DFT results

compound & symmetry & case & functional & remark & surface energy per unit area [J/m²] & measured \\
\hline
WC-type NbN & P-6m2 & (11-20) surface, 7.3 Å film & DFT-PBEsol & - & 3.2 & - \\
CoNiSi2 & Pmc21 & (010) surface, 17.3 Å film & PET-OMat-S (machine-learned potential) & - & 2.9 & - \\
BaSi & Cmcm & (001) surface, 6.1 Å film & PBE+D3(BJ) & doubtful: it includes the strain energy of another functional's geometry & 0.8 & - \\
simple cubic Ge & Pm-3m & (001) surface, 8.1 Å film & DFT-PBE & - & 0.4 & Ge (Fd-3m): surface energy = 1.06 J/m² ({111} implied) \\
CsI & Fm-3m & (110) surface, 8.1 Å film & DFT (LDA) & doubtful: it includes the strain energy of another functional's geometry & 0.2 & - \\
tungsten molybdenum carbide (WMoC) & I$\bar{4}$m2 & (100) surface plane, thickness t = 4.3 Å & DFT-r2SCAN & doubtful: it includes the strain energy of another functional's geometry & 2.3 & - \\
ordered Sc$_{0.5}$In$_{0.5}$N(010) slab & C2/m & thickness t = 6.5 Å & DFT-r2SCAN & - & 2.2 & - \\
W-Cu compound WCu$_5$ & P6$_3$22 & (10$\bar{1}$0) surface plane, thickness t = 3.9 Å & DFT-PBE & - & 1.7 & - \\